Compound, Space group, Case, Theory, Remark, Result
rhombohedral lanthanum cobaltate, -, -, GGA-PBEsol, -, density of states within about 0.4 eV of the Fermi energy 0.696 states/eV per atom
ordered Mg0.5Zn1.5LaAl2, P-4m2, "neutral antisite magnesium on the aluminum sublattice (site 2 of 3), 30-atom host supercell", HSE12s, -, density of states within about 0.4 eV of the Fermi energy 0.290 states/eV per atom
Ta4IrRhNi16, P-1, -, GAM, "doubtful: the average over energy may be far from the value at the Fermi level itself, and can even change the other way", density of states within about 0.4 eV of the Fermi energy 1.029 states/eV per atom
B2 VRu, Pm-3m, -, r²SCAN+SOC, -, density of states within about 0.4 eV of the Fermi energy 1.576 states/eV per atom
Pd3Sn2S2 (palladium tin sulfide), I2_13, "neutral tin vacancy, 28-atom host supercell", r²SCAN+D3(BJ), "doubtful: the cells may differ in a second way, such as a distortion that only some of them made, so their differences needn't come from the stated change", density of states within about 0.4 eV of the Fermi energy 0.325 states/eV per atom
hafnium diboride, P-3m1, "gallium replacing hafnium, substituted fraction x = 1/18", N12, "doubtful: the k-mesh, or the interpolation on it, may be too coarse", density of states within about 0.4 eV of the Fermi energy 0.085 states/eV per atom
Ti2RuB2 (titanium ruthenium boride), P4/mbm, "neutral antisite ruthenium on the titanium sublattice, 30-atom host supercell", r2SCAN meta-GGA, -, density of states within about 0.4 eV of the Fermi energy 0.382 states/eV per atom
HfTi7S8, P-6m2, -, v2-sregTM, -, density of states within about 0.4 eV of the Fermi energy 0.272 states/eV per atom
Ba2Pt4NiGe3, P-4m2, "neutral Pt vacancy (site 2 of 3), 30-atom cell", HSE06 hybrid DFT, -, density of states within about 0.4 eV of the Fermi energy 0.513 states/eV per atom
V4C3, Cmmm, -, GGA-PBEsol, -, density of states within about 0.4 eV of the Fermi energy 0.575 states/eV per atom
LaCuO3, Imma, -, HSE12s, -, density of states within about 0.4 eV of the Fermi energy 0.191 states/eV per atom
TiMnGaC (titanium manganese gallium carbide), P6_3mc, -, DFT-LDA, -, density of states within about 0.4 eV of the Fermi energy 0.634 states/eV per atom; spin polarization around the Fermi energy 2.87 %